Simulation summary

(110) ScPdIn2 surface (C2/m, No. 12), 11.2 Å film | HSE06 | calculated band-gap energy 0.00 eV